HSE06 predicts that Zn replacing Al (Zn(Al)) in B3 AlP (atoms exchanged with reservoirs of the pure elements) (remark: not checked against measurements) has a formation energy with Fermi level in mid gap of 1.28 eV, a most stable charge with Fermi level in mid gap of -1 e, a formation energy with Fermi level at valence band top (charge 0) of 2.00 eV and a formation energy with Fermi level at valence band top (charge -1) of 2.42 eV. r2SCAN gives Cr replacing In (Cr(In)) in cubic In2O3 (most stable geometry for each charge state) (remark: the supercell may bias an open shell's anisotropy; not checked against measurements) a slope of the formation energy with tensile biaxial strain in the (001) plane (charge +2, Fermi level at the valence band top, minimum over orientations) of 53 meV/%, a slope of the formation energy with tensile biaxial strain in the (001) plane (charge +2, Fermi level at the valence band top, maximum over orientations) of 83 meV/%, a slope of the formation energy with tensile strain under uniaxial stress along [110] (charge +2, Fermi level at the valence band top, minimum over orientations) of 5 meV/% and a slope of the formation energy with tensile strain under uniaxial stress along [110] (charge +2, Fermi level at the valence band top, maximum over orientations) of 31 meV/%. LC-ωPBE-D3(BJ)/SMD//B3LYP-D4 predicts that the reaction of the F⁻ anion with TaO(OH)2–OTaO(OH)2 (model compound for Ta2O5) that cleaves the Ta–O linkage in water (1 M etchant, 3 more waters treated explicitly, bond from the metal to the incoming group forms first) (remark: this method missed its lab check; the change with temperature is unreliable; the metal has fewer neighbors than in many solids, so may react far more easily than its film; the metal may hold too few waters; ωB97M-V's barriers on metals are below measured ones; forms with a further bridge, which can be much lower, were left out) has a log10 of the Eyring rate per bond in s⁻¹ (80 °C, 1 mol/L of etchant) of 4.5. r²SCAN+rVV10 predicts that single Na adatom on a free-standing pristine GaSe monolayer (TS for passing through the sheet) has a distance from the sheet's mid-plane of 1.80 Å, a Bader charge of Na of 0.82 e, a Hirshfeld moment of Na of 0.03 μB, a net spin moment of 1 μB, a shortest Na-Se distance of 2.52 Å and a shortest Na-Ga distance of 2.62 Å. optB88-vdW//r²SCAN+rVV10 predicts that the reaction [C4H9O3P]H* + MoO2Cl2 → [C4H9O3P]MoOCl2(OH)* at a full inhibitor layer of butylphosphonic acid (bound by BuPO3H2 → PC4H10O3* + ½ H2; 5.4 per nm²), less one molecule per cell, on bare W(110) (1.48 nm² cell) (remark: not checked against measurements; other bonds change too; the reference layer relaxed to a lower form) has a reaction energy (from the separated reactants to the adsorbed products) of -2.41 eV. r2SCAN gives HfO2 in the tetragonal P42/nmc structure with Mg replacing 3.12% of the cations, charge-balanced by vacancies on 1.56% of the O sites (in-plane cell vectors of the polar phase's (001) plane scaled by -3% biaxial strain, own orientation of lowest energy, one special quasi-random Hf31MgO63 cell) (remark: not checked against measurements; the tetragonal cell is distorted, and is tetragonal only on average) a calculated band gap (counting any defect levels) of 4.81 eV. r²SCAN+rVV10 gives the reaction SiH3CH3(g) → SiH2CH3* + H* (dissociative adsorption) at the two atoms of one dimer (bare Ge and bare Ge) on clean Ge(001)-2×1 at an in-plane strain of −3.0% (cell cross-section 2.41 nm² parallel to the surface) a length of the new Si-Ge bond in the product of 2.37 Å and a length of the new H-Ge bond in the product of 1.54 Å. PBEsol ΔSCF on r²SCAN+rVV10 geometries predicts that a C atom (in C2H5S; bonded to 3 H and C) of the adsorbed product of the step OH* + EtSH → SEt* + H2O on am-SiO2 with a surface OH concentration of 4.1 per nm² (at a coverage of 0.69/nm²) (remark: its lab check passed, but had no case like this; one small patch, and a learned potential made the glass; the surface is metastable, as it has a lower form; the product may have lower forms) has a core-level C 1s binding energy (from the vacuum level of the adsorbate-free surface, calibrated to one measured line) of 290.35 eV. ωB97X-D3(BJ) gives gaseous GaCl3(OH2)⁻ (doublet, in loosely held pieces, anion of: aquatrichlorogallium) a Hirshfeld charge on the Ga atom of 0.17 e, a least positive Hirshfeld charge on one Cl atom of -0.37 e, a most positive Hirshfeld charge on one Cl atom of -0.34 e, a Hirshfeld spin population on the Ga atom of 0.69, a lowest Hirshfeld spin population on one Cl atom of 0.10 and a highest Hirshfeld spin population on one Cl atom of 0.11. r²SCAN ΔSCF on HSE06 geometries gives a Si atom (bonded to 3 Si at 2.36 to 2.41 Å; 2.3 Å from the defect's centre; 3.2 Å into the Si from the interface) at a Si vacancy (charge 0; 1.8 Å into the Si from the interface) in a stack of Si4O5N2 on Si(001) (remark: atoms' shifts narrowly missed their lab check; one small model of the interface; atoms move off their sites; the frozen core made Si's shifts 12% too large in test molecules) a core-level Si 2p binding-energy shift (relative to the mean line inside the Si without the defect) of -0.91 eV. PBE0-D3(BJ)//ωB97X-D3(BJ) predicts that the gas-phase dissociative electron attachment e⁻ + SnH2(OMe) → SnH(OMe) + H⁻ (remark: not checked against measurements) has a thermochemical threshold energy at 0 K of 0.90 eV. r2SCAN predicts that an O atom (neighbours Ga at 1.80 Å (which has 4 O), Zn at 1.86 Å (3 O), Zn at 1.91 Å (4 O); 2.9 Å from the defect) at interstitial H (charge 0; as H on metal; nearest metals Zn at 1.7 Å, Zn at 2.8 Å, Ga at 3.2 Å, Ga at 3.3 Å and Ga at 3.4 Å) in amorphous gallium-zinc oxide (2:1 Ga:Zn) (remark: a learned potential made the glass; this form is never the stable one in HSE06) has a net s spin on the atom (in its PAW sphere) of 0.001 electrons and a net p spin on the atom (in its PAW sphere) of 0.045 electrons. a collision-limit estimate on CCSD(T)//PBE0-D3(BJ) with Lindemann falloff gives the gas-phase reaction SiCl3F → SiCl2F + Cl (remark: not checked against measurements) a log10 of an upper bound on the rate constant in s⁻¹ (300 °C, in 100 Pa of N2) of -25.7. CCSD(T)//ωB97X-D3(BJ) gives gas-phase SbHF fragmenting into SbH and atomic fluorine (remark: not checked against measurements) a bond dissociation energy at 0 K of 4.19 eV. PBEsol predicts that a single Cu adatom on Ta(110) with Mg in a quarter of its top layer (remark: the same calculation in r2SCAN+rVV10 missed its lab check on metal adatoms; the added element's arrangement is assumed) has an adsorption energy from the free atom (negative if bound) of -4.013 eV. HSE06 predicts that an O vacancy with added N near the interface of amorphous Al2O3 on amorphous InGa3Zn2O8 (0.4 Å into the amorphous Al2O3 from interface 2) (remark: one site in one model; includes a wider rearrangement of the stack; an unsure charge correction; this method missed its lab check) has a transition level above valence band of amorphous InGa3Zn2O8 (+4/+3) of 1.82 eV and a transition level above valence band of amorphous InGa3Zn2O8 (+4/+2) of 1.85 eV. LAK on r²SCAN geometries gives an O atom (of a hydroxyl; neighbours Zn at 1.99 Å (which has 4 O), In at 2.20 Å (6 O), In at 2.27 Å (6 O); H at 1.023 Å; 1.02 Å from the defect) at interstitial H (charge -1; as a hydroxyl; nearest metals Zn at 2.0 Å, In at 2.4 Å, In at 2.7 Å, In at 2.7 Å and In at 3.0 Å) in amorphous indium-zinc oxide (1:1 In:Zn) (remark: such values missed their lab check; a learned potential made the glass; metals trap two of the electrons, and in HSE06 such forms are almost never as stable as charge +1; the sign means little, as η is near 1) a quadrupole coupling C_Q of ¹⁷O of 3.42 MHz and a field-gradient asymmetry η of 0.97. PBE0-D3(BJ) on r²SCAN+rVV10 geometries predicts that one Kr atom in amorphous AlN (at one cell's lowest site, centred 2.15 Å from the nearest atom of the undisturbed glass, closest contact Kr to N 2.49 Å) (remark: not checked against measurements; a learned potential made the glass) has a solution energy (from the free gas, negative if bound) of 4.31 eV. ωB97M-V//ωB97X-D3(BJ) predicts that dissociative electron ionisation of an isolated SiF3Cl molecule into SiF2Cl⁺, atomic fluorine and 2 outgoing electrons (remark: not checked against measurements) has a thermochemical threshold energy at 0 K of 15.35 eV. HSE06 predicts that polar orthorhombic HfO2 whose cation sites are 12.5% Y and 6.25% Si, with 3.12% of the O sites vacant to compensate (fully relaxed (zero stress), one Hf26Y4Si2O62 SQS realization, single ferroelectric domain, Voigt axes 1 ∥ long lattice vector and 3 ∥ P counted from fluorite) (remark: not checked against measurements; the polar phase is strongly distorted) has a piezoelectric constant d31 of -8.3 pm/V, a piezoelectric constant d32 of -3.3 pm/V, a piezoelectric constant d15 of -2.1 pm/V and a piezoelectric constant d24 of 14.0 pm/V. HSE06 gives Cr replacing Zr (Cr(Zr)) in ordered Hf0.5Zr0.5O2 (P-1) (ordered alloy, chemical potentials referenced to the elemental phases) (remark: a hybrid suits this metal reservoir poorly; not checked against measurements) a formation energy with Fermi level in mid gap of 5.12 eV, a most stable charge with Fermi level in mid gap of -1 e, a formation energy with Fermi level at valence band top (charge +2) of 5.19 eV, a formation energy with Fermi level at valence band top (charge +1) of 5.53 eV, a formation energy with Fermi level at valence band top (charge 0) of 6.34 eV and a formation energy with Fermi level at valence band top (charge -1) of 7.85 eV. DD-PBE0 on HSE06 geometries gives Sb replacing Al (Sb(Al)) in alpha-Al2O3 (charge +1, spin 1/2, about C3 symmetry, nucleus: Sb with 6 O at 2.03 to 2.11 Å, part of the defect and with the most spin) (remark: this charge is never the stable one) a quadrupole coupling eQVzz/h of ¹²¹Sb of 8.21 MHz and a net spin on the atom (in its Voronoi cell) of 0.341 electrons. optB88-vdW//rev-vdW-DF2 predicts that CCHCHCHC adsorbed on Mo(110) (remark: the same calculation in rev-vdW-DF2 missed its lab check) has a formation energy (against CH4(g) and H2(g)) of 3.69 eV. HISS predicts that the Cl-terminated Si dangling bond (Si2O≡Si-Cl) near the HfO2/Si(001) interface (0.6 Å inside the Si from interface 2, where its bottom (001) surface meets HfO2) (remark: one site in one model; the site was built around H, so may be tight; a lower structure may be missing; not checked against measurements) has a binding energy (positive if bound) relative to a free Cl atom (charge 0 before and after) of 4.15 eV, a binding energy (positive if bound) relative to a free Cl atom (Fermi level at the VBM of Si) of 3.69 eV, a binding energy (positive if bound) relative to a free Cl atom (Fermi level at mid-gap of Si) of 4.15 eV and a binding energy (positive if bound) relative to a free Cl atom (Fermi level at the CBM of Si) of 4.08 eV. r²SCAN-D4//ωB97X-D3(BJ) gives gaseous P(tBu)Cl2 (name: (tert-butyl)dichlorophosphine) (remark: this method's mean absolute error is over its lab check's limit) a vertical ionization energy of 8.91 eV. PBEsol gives an isolated 1.2 nm thick (110) slab of AlCo (Pm-3m) (6 atomic planes, ordered array of 8.9 N adatoms per nm² on the upper surface) (remark: not checked against measurements; the adsorbed layer is unstable against desorbing as molecules) an adsorption energy per N atom (against ½ N2, negative if bound, without zero-point energy) of 0.06 eV. LAK on r²SCAN geometries predicts that an O atom (neighbours Zn at 1.93 Å (which has 3 O), Zn at 1.93 Å (4 O), Zn at 1.99 Å (4 O), Zn at 2.27 Å (4 O); 2.51 Å from the defect) at interstitial H (charge 0; as H on metal; nearest metals Zn at 1.7 Å, Zn at 1.9 Å, Ga at 2.9 Å, Zn at 3.6 Å and Ga at 3.7 Å) in amorphous gallium-zinc oxide (1:2 Ga:Zn) (remark: a learned potential made the glass; the structure isn't a minimum in HSE06; this form is never the stable one in HSE06) has an isotropic ¹⁷O hyperfine coupling of -35.5 MHz, a principal ¹⁷O hyperfine value (smallest in size) of -14.9 MHz, a principal ¹⁷O hyperfine value (middle in size) of -15.6 MHz and a principal ¹⁷O hyperfine value (largest in size) of -76.0 MHz. r2SCAN predicts that a Zn atom (neighbours O at 1.90, 1.95 and 2.06 Å; H at 1.64 Å; nearest metal Zn at 2.82 Å; 1.64 Å from the defect) at an O vacancy holding one H (charge 0; as H on metal; the missing O was bonded to 1 Ga and 2 Zn; nearest metals Ga at 1.8 Å, Zn at 1.9 Å, Zn at 2.1 Å, Zn at 2.8 Å and Zn at 3.8 Å) in amorphous InGaZnO4 of low density (5.24 g/cm³) (remark: not checked against measurements; a learned potential made the glass; it may ionize in a larger cell; the isotropic part lacks core polarization; this form is never the stable one in HSE06) has an isotropic ⁶⁷Zn hyperfine coupling of 38.6 MHz, a principal ⁶⁷Zn hyperfine value (smallest in size) of 34.8 MHz, a principal ⁶⁷Zn hyperfine value (middle in size) of 36.4 MHz and a principal ⁶⁷Zn hyperfine value (largest in size) of 44.5 MHz. PBEsol gives wurtzite GaN co-doped with Zn (16.7% of cation sites) and Ti (16.7% of cation sites) (film orientation (0001), -2% biaxial strain, Ga32Zn8Ti8N48 simulation cell, one quasi-random structure) (remark: not checked against measurements) a longitudinal sound speed along c at open circuit of 7.74 km/s. LDA gives an antiparallel bilayer of CdI2-type PbCl2 on InSe in AbbA BaC stacking (stacking sequence read from the bottom up, capital letters denote anions, lattice-matched by strain) (remark: not checked against measurements) a valence band maximum relative to the vacuum above of -6.005 eV and a conduction band minimum relative to the vacuum above of -4.629 eV. transition-state theory with Eckart tunneling on PBE0-D3(BJ)//ωB97X-D3(BJ) gives the homogeneous gas-phase silylation step SiH(CH3)3 + SiH4 → CH3Si(CH3)2SiH3 + H2 (remark: not checked against measurements) a log10 of the rate constant in cm³ molecule⁻¹ s⁻¹ (100 °C, high-pressure limit) of -51.5, a log10 of the rate constant in cm³ molecule⁻¹ s⁻¹ (200 °C, high-pressure limit) of -43.3, a log10 of the rate constant in cm³ molecule⁻¹ s⁻¹ (300 °C, high-pressure limit) of -37.8 and a log10 of the rate constant in cm³ molecule⁻¹ s⁻¹ (400 °C, high-pressure limit) of -34.0. HSE06 ΔSCF on r²SCAN+rVV10 geometries gives a C atom (bonded to 2 O and C) of intact adsorbed acetic acid on fluorinated monoclinic HfO2(-111) surface (18.3 F/nm²) (at a coverage of 0.76/nm²) (remark: not checked against measurements; the surface is metastable, as it has a lower form; a bond of the surface opens; less sure, as electrons probably drifted into a level that the hole pulls down) a core-level C 1s binding-energy shift (relative to C bonded to 2 O and C in gaseous AcOH) of 1.21 eV.